{"compound": "triclinic GeO8Si2Sn", "space_group": "P1", "method": "DFT (PBE)", "enthalpy of mixing ΔH_mix from the C2 end members SnSiO4 and GeSiO4 [meV per atom]": -5.988}